Calculated properties

| crystal | space group | system | functional | remark | result |
|---|---|---|---|---|---|
| Pt3Si | C2/m | Ir substituting for Pt (site 2 of 3), 1 in 24 | HSEsol | - | density of states N(E) averaged over approximately E$_{F}$ ± 0.4 eV 0.253 states/eV per atom |
| orthorhombic AsHfRh | No. 62 | - | DFT (PBEsol) | - | formation energy from the elements -1.03 eV per atom |
| monoclinic HfSe$_{6}$Ta$_{2}$ | No. 12 | - | r2SCAN+D3(BJ) | - | average spacing between neighboring layers 6.238 Å |
| orthorhombic Ca$_{3}$GaIn$_{2}$Zn$_{9}$ | No. 42 | - | optB88-vdW | doubtful: it includes the strain energy of another functional's geometry | alloy formation enthalpy from the I4mm parent compounds CaZn$_{3}$Ga and CaZn$_{3}$In 1.779 meV per atom |
| Ru8CoRhNi6 | Cm | - | DFT (r2SCAN) | - | cell volume per atom 12.4 Å^3/atom |
| monoclinic ordered Hf$_{0.5}$Zr$_{0.5}$Se$_{2}$ | No. 10 | - | r2SCAN+D3(BJ) | - | ρ$_{calc}$ 6.242 g/cm³; mean nearest-neighbour distance 2.668 Å; average distance from Zr to its 6 nearest neighbors 2.688 Å; average distance from Hf to its 6 nearest neighbors 2.665 Å |
| Cu2CdGeTe4 | I-42m | Si substituting for Te, 1 in 16 | MACE-MPA-0 (machine-learned potential) | - | ΔE$_{sub}$ 1.51 eV |
| Ti4Fe5Al | P4/mmm | - | EAM (force field) | - | elastic tensor component C$_{44}$ 80.22 GPa; Poisson's ratio (Voigt–Reuss–Hill average) 0.324; longitudinal wave speed c$_{L}$ in a polycrystal 5.577 km/s; v$_{t}$ (polycrystal) 2.846 km/s; Debye characteristic temperature from elastic data 393.9 K |
| triclinic HfN$_{5}$Zr$_{5}$ | No. 2 | point defect Sn$_{\mathrm{Zr}}$ (site 3 of 3), substituted fraction x = 1/15 | r2SCAN+SOC | - | density of states N(E) averaged over approximately E$_{F}$ ± 0.4 eV 0.367 states/eV per atom |
| (001)-oriented monoclinic AlGa$_{2}$O$_{6}$Sc surface | No. 15 | d$_{slab}$ = 5.2 Å | DFT (r2SCAN) | - | E$_{surf}$ 1.24 J/m² |
| monoclinic HfSe$_{3}$ (hafnium triselenide) | No. 11 | point defect La$_{\mathrm{Hf}}$, substituted fraction x = 1/8 | rVV10 | - | ΔE$_{sub}$ -0.47 eV |
| (11-20)-oriented rhombohedral F$_{6}$KU surface | No. 148 | d$_{slab}$ = 7.7 Å | DFT (r2SCAN) | - | computed E$_{gap}$ 2.11 eV |
| (001)-oriented monoclinic AuBa$_{8}$In$_{2}$ surface | No. 12 | d$_{slab}$ = 22.7 Å | DFT (PBEsol) | - | density of states N(E) averaged over approximately E$_{F}$ ± 0.2 eV 1.139 states/eV per atom |
| (110)-oriented tetragonal ordered Hf$_{0.2}$Zr$_{0.8}$C surface | No. 139 | d$_{slab}$ = 4.7 Å | HISS | - | computed E$_{gap}$ 0.00 eV |
| tetragonal Ba$_{2}$CaMg$_{3}$ | No. 123 | neutral point defect B$_{\mathrm{i}}$, 24-atom simulation cell | DFT (PBEsol) | - | displacement d$_{max}$ of the most displaced host atom 0.473 Å |
| hexagonal Al$_{3}$C$_{3}$Lu | No. 194 | neutral point defect V$_{\mathrm{Al}}$ (3-fold site), 56-atom host supercell, chemical potentials taken from the elemental phases | optB88-vdW | doubtful: it includes the strain energy of another functional's geometry | formation energy 5.24 eV |